DFT results

Zn2NCl [P-3m1] by r2SCAN+D4 -> volume 15.9 Å³/atom
Li4Ba3Cu2Ge2SiS12 [C2], P-on-S substitution by the study of a defect (r2SCAN, against HSE06's band edges) -> defect's formation energy in mid-gap, under the growth that favours it 1.34 eV, peak energy of the acceptor's emission 1.32 eV
Tl2Si4O9 [P63/m] by r2SCAN -> energy of formation -2.56 eV/atom
Ca2NiCuAs2 [P-6m2] by HSE06 -> net moment 0.03 μB/atom
Rb3Ba5TiNb3O15(O2) [P1] by r2SCAN -> bulk modulus 51 GPa
Rb2LiCuMg2Te3Se [P1] by r2SCAN+rVV10 -> net moment 0.00 μB/atom
KBiTe2 [R-3m] by r2SCAN+rVV10 -> net moment 0.00 μB/atom
Ag10GaAl5F28 [P4/m] by r2SCAN+rVV10 -> energy of formation -2.59 eV/atom